Crystal; Symmetry; System; Theory; Result; experimental value
Ti3AlN; Pm-3m; -; r2SCAN; bulk modulus 174 GPa; -
Zr2CuSb3; P-4m2; (001) surface; r2SCAN+rVV10; surface energy 0.9 J/m²; -
MoNi8; I4/mmm; -; PBEsol; energy of formation -0.1 eV per atom; -
BaS2; C2/c; -; a photodiode's simulation (drift-diffusion, with HSE06's gap and AMSET on r2SCAN's bands); "photodiode bandwidth 2.66 GHz; bandwidth-efficiency product 1.45 GHz; saturation current density 1179.2 A/cm²; quantum efficiency at 405 nm 55 %"; -
Sm3CuGeS7; P63; (10-10) surface; r2SCAN; surface energy 0.7 J/m²; -
BaNiO6SrW; F-43m; -; r2SCAN+U, from the elastic constants; "longitudinal sound speed of a polycrystal 5.93 km/s; shear sound speed of a polycrystal 3.32 km/s; Debye temperature from the elastic constants 470 K"; -
CaIn2; P6_3/mmc; -; Meep, on r2SCAN; "wire-grid extinction ratio at 365 nm 29.2 dB; wire-grid transmittance at 365 nm 70 %"; -
rock-salt BaSe; Fm-3m; -; r2SCAN+rVV10; "density 4.98 g/cm³; energy above competing phases -340 meV/atom; cohesive energy 4.86 eV/atom"; density 5.02 g/cm³ (cubic, 298 K), cohesive energy 186 kcal/mol, or 4.03 eV per atom (six-coordinate structure)
antifluorite Li2O; -; -; r2SCAN; bulk modulus 87 GPa; bulk modulus 90 GPa (anti-fluorite)
Bi2O3; Pccn; wavelength: 589; HSE06 with independent particles; "absorption coefficient at 589 nm on HSE06's bands 0 per μm; electronic permittivity by independent particles on HSE06's bands 4.44; Abbe number on HSE06's bands 19.9"; -
BaMg2O8Sb2; R-3; -; Boltzmann equation in r2SCAN; "share of the lattice thermal conductivity that is tunnelling between modes at 300 K by the Boltzmann equation in r2SCAN 37.35 %; ratio of the best direction's lattice thermal conductivity to the worst's at 300 K by the Boltzmann equation in r2SCAN 1.52; lattice thermal conductivity in its worst direction at 300 K by the Boltzmann equation in r2SCAN 0.93 W/(m K); mean width of the phonons, as a share of their frequency, at 300 K by the Boltzmann equation in r2SCAN 7.52 %; mean lattice thermal conductivity in r2SCAN at 300 K 1.25 W/(m K)"; -
Ba3Sn2; P43212; -; r2SCAN's bands fitted to HSE06's (with spin-orbit coupling); band gap of the bands used, in HSE06 with spin-orbit coupling 0.73 eV; -
ordered In0.2Ga0.8As; Imm2; -; r2SCAN+rVV10; "shear modulus 43 GPa; Young's modulus 107 GPa"; -
BeAl2S4; I-4; (211) surface; r2SCAN; surface energy 0.8 J/m²; -
Bi2Nb2O9Sr; I4/mmm; (105)-oriented surface; r2SCAN; ionization potential 6.6 eV; -
Lu2O4; C2/m; -; r2SCAN, of the electrons alone, at long wavelengths; "birefringence 0.162; refractive index 1.993"; -
K2NiO2; I4/mmm; (211)-oriented surface; r2SCAN+U; surface energy 0.3 J/m²; -
InS4Y8; I4/m; -; r2SCAN; bulk modulus 69 GPa; -
Al16Ni7Ti6; Fm-3m; -; r2SCAN, quasi-harmonic to first order; "mean linear thermal expansion at 300 K by r2SCAN 9.9 10⁻⁶/K; mean linear thermal expansion from 300 to 1000 K by r2SCAN 10.9 10⁻⁶/K; mean Grüneisen parameter at 300 K by r2SCAN 1.60; thermal pressure coefficient at 300 K by r2SCAN 4.17 MPa/K"; -
BaMg2O3; Immm; -; HSE06; volume 13 Å³ per atom; -
BaIn2Sb4; Pnma; -; strained cells' stresses (r2SCAN); longitudinal modulus, as AMSET was given it 61 GPa; -
Cs2F6Tc; P-3m1; -; HSE06; computed band gap 4.5 eV; -
Fe2Ge3Mn; Cmmm; (010)-oriented surface; r2SCAN; work function 4.6 eV; -
CuO2Rb; Cmcm; -; r2SCAN; energy of formation -1.1 eV per atom; -